First-principles data

| compound | symmetry | case | functional | remark | result | measured |
|---|---|---|---|---|---|---|
| Al4Ga2As5Sb | No. 146 | B-for-Ga substitution (next to 4 As), 1 out of 8 | r²SCAN | - | a-axis lattice constant 6.985 Å; unit cell dimension c 19.93 Å; average distance from the dopant site to its 4 nearest neighbors 2.183 Å; relative variation of the volume per atom -1.889 % | - |
| MoTaSSe3 | No. 156 | P-for-S substitution (next to 3 Mo), 1 out of 6 | r2SCAN+D3(BJ) | - | a-axis lattice constant 3.352 Å; unit cell dimension c 25.40 Å; average distance from the dopant site to its 3 nearest neighbors 2.418 Å; relative variation of the volume per atom -0.117 % | - |
| hexagonal Pd2Ge | No. 189 | - | r²SCAN | - | a-axis lattice constant 6.682 Å; unit cell dimension c 3.500 Å | a = 6.67 Å (C22) |
| SnIn4 | No. 12 | Al-for-Sn substitution, 1 out of 6 | GGA-PBEsol | doubtful: the k-mesh, or the interpolation on it, may be too coarse | a-axis lattice constant 9.010 Å; cell length b 9.508 Å; unit cell dimension c 6.235 Å | - |